Within HSE06 on r²SCAN geometries, an O atom (bonded to 2 In and 2 Zn; 2.71 Å from the defect) at an O vacancy with one H 3.5 Å away (charge -1; as H on metal; the missing O was bonded to 1 In and 3 Zn; the metals nearest to the vacant site are Zn at 1.5 Å, Zn at 2.0 Å, Zn at 2.1 Å, In at 2.1 Å and In at 3.5 Å) in amorphous In-Zn oxide (In:Zn = 1:3) (remark: such values missed their lab check; a learned potential made the glass; it may ionize in a larger cell; metals trap two of the electrons, and in HSE06 such forms are almost never as stable as charge +1) is found to have a quadrupole coupling C_Q of ¹⁷O of -1.73 MHz.
Within r2SCAN meta-GGA, an O atom (bonded to 2 In and 2 Zn; 3.63 Å from the defect) at an O vacancy holding one H (charge +1; as H on metal; the missing O was bonded to 3 In and 1 Zn; nearest metals Zn at 2.0 Å, In at 2.3 Å, In at 2.4 Å, In at 2.8 Å and In at 2.8 Å) in amorphous In-Ga-Zn oxide (In:Ga:Zn = 5:1:6) (remark: such values missed their lab check; a learned potential made the glass) is found to have a quadrupole coupling C_Q of ¹⁷O of 2.57 MHz and a field-gradient asymmetry η of 0.44.
An O atom (of a hydroxyl; neighbours Zn at 2.07 Å (which has 4 O), In at 2.18 Å (6 O), In at 2.38 Å (5 O); H at 0.972 Å; 0.97 Å from the defect) at interstitial H (charge -1; as a hydroxyl; nearest metals Zn at 2.5 Å, In at 2.5 Å, Zn at 2.5 Å, Zn at 2.6 Å and In at 2.7 Å) in amorphous In-Ga-Zn oxide (In:Ga:Zn = 2:1:3) was studied in LAK on r²SCAN geometries (remark: such values missed their lab check; a learned potential made the glass; it may ionize in a larger cell; metals trap two of the electrons, and in HSE06 such forms are almost never as stable as charge +1), where its quadrupole coupling C_Q of ¹⁷O equals -6.41 MHz and its field-gradient asymmetry η equals 0.23.
Within LAK on r²SCAN geometries, an O atom (neighbours Ga at 1.89 Å (which has 5 O), Ga at 1.90 Å (4 O), Zn at 2.02 Å (4 O), Zn at 2.09 Å (4 O); 3.89 Å from the defect) at an O vacancy (charge +2; the missing O was bonded to 2 Ga and 2 Zn; nearest metals Ga at 2.1 Å, Ga at 2.3 Å, Zn at 2.4 Å, Zn at 2.7 Å and Ga at 3.6 Å) in amorphous Ga-Zn-O with Ga:Zn = 2:1 (remark: such values missed their lab check; a learned potential made the glass; the sign means little, as η is near 1) is found to have a quadrupole coupling C_Q of ¹⁷O of 2.20 MHz and a field-gradient asymmetry η of 0.83.
Within r2SCAN meta-GGA, an O atom (bonded to 2 In and 2 Zn; 3.75 Å from the defect) at an O vacancy holding one H (charge -1; as H on metal; the missing O was bonded to 2 In and 2 Zn; nearest metals Zn at 1.8 Å, In at 1.8 Å, Zn at 2.3 Å, In at 2.3 Å and Zn at 3.3 Å) in amorphous In-Zn-O with In:Zn = 2:1 (remark: such values missed their lab check; a learned potential made the glass; the structure isn't a minimum in HSE06; it may ionize in a larger cell; metals trap two of the electrons, and in HSE06 such forms are almost never as stable as charge +1) is found to have a quadrupole coupling C_Q of ¹⁷O of 2.52 MHz and a field-gradient asymmetry η of 0.70.
An O atom (bonded to 1 In, 1 Ga and 2 Zn; 1.91 Å from the defect) at interstitial H (charge +1; as a hydroxyl; nearest metals Zn at 2.4 Å, Zn at 2.4 Å, Zn at 2.5 Å, Zn at 2.7 Å and In at 2.7 Å) in In-Ga-Zn oxide (amorphous, 1:1:4 metal atomic ratio) was studied in LAK on r²SCAN geometries (remark: such values missed their lab check; a learned potential made the glass), where its quadrupole coupling C_Q of ¹⁷O equals 2.29 MHz.
An O atom (bonded to 1 In and 2 Ga; 2.85 Å from the defect) at an O vacancy with one H 4.4 Å away (charge +1; as H on metal; the missing O was bonded to 1 In and 2 Ga; the metals nearest to the vacant site are Ga at 2.1 Å, Ga at 2.5 Å, In at 2.7 Å, In at 3.1 Å and Ga at 3.2 Å) in amorphous In-Ga-O with In:Ga = 2:1 was studied in r2SCAN meta-GGA (remark: such values missed their lab check; a learned potential made the glass), where its quadrupole coupling C_Q of ¹⁷O equals 5.64 MHz and its field-gradient asymmetry η equals 0.18.
An O atom (bonded to 1 In, 1 Ga and 1 Zn; to 1 In, 2 Ga and 1 Zn without the defect; 3.09 Å from the defect) at an O vacancy (charge +2; the missing O was bonded to 1 In and 2 Ga; nearest metals Ga at 1.8 Å, In at 2.4 Å, Ga at 2.7 Å, Ga at 3.2 Å and In at 3.6 Å) in In-Ga-Zn oxide (amorphous, 1:1:2 metal atomic ratio) was studied in LAK on r²SCAN geometries (remark: such values missed their lab check; a learned potential made the glass), where its quadrupole coupling C_Q of ¹⁷O equals 3.77 MHz.